Calculated properties

Within r²SCAN, a La–vacancy defect pair (La_Hf–V_O) in monoclinic hafnia [P2_1/c] (O site type: 3 × Hf at mean 2.08 Å, spin polarization 0 μB at q = -1 and 1 μB at q = -2) (remark: one charge would lose its carrier to a band; such energies were too low in their lab check) is found to have a Franck-Condon photoionization energy for electron release from charge -2 of 0.70 eV.